With r2SCAN, we obtain for a (001) slab of MoGaAl in Amm2 (remark: on the Al side of (001), next to Mo) a r2SCAN H$_{2}$* dissociation barrier of 0.09 eV, an energy of dissociatively adsorbed H$_{2}$ with adjacent fragments, using the r²SCAN functional of -0.71 eV and an energy of the H$_{2}$ dissociation transition state with the r2SCAN functional of -0.59 eV.
Calculations on CaNi$_{4}$Zn$_{8}$ in I4/mmm with r2SCAN yield a ρ$_{calc}$ of 7.37 g/cm3, an energy relative to competing phases of 9 meV/atom, an E$_{coh}$ per atom of 2.77 eV per atom and a N(E$_{F}$) of 0.42 per eV per atom.
With r2SCAN, we obtain for a (011) slab of GaCrO$_{4}$ in Cmcm (remark: perhaps lowered by a distortion) a specific surface energy of 0.47 J m-2.
Calculations on CoBe$_{4}$Si in F$\bar{4}$3m with r2SCAN yield a shear modulus μ of 146 GPa and an E-modulus of 338 GPa.
With r2SCAN, we obtain for Ru$_{8}$Al$_{3}$Ge$_{4}$Si$_{3}$ in P4/nmm a B$_{0}$ of 211 GPa.
Calculations on a (221) slab of Ni$_{2}$ZnGe$_{3}$ in Pn$\bar{3}$m (ISPIN = 1) with r2SCAN yield a specific surface energy of 1.15 J m-2.
Calculations on ordered Hf$_{0.25}$Ti$_{0.75}$N in P6$_{3}$/mmc with r2SCAN yield a shear modulus μ of 189 GPa and an E-modulus of 465 GPa.
With r2SCAN, we obtain for BaB$_{6}$O$_{10}$ in P2$_{1}$3 a B$_{0}$ of 50 GPa.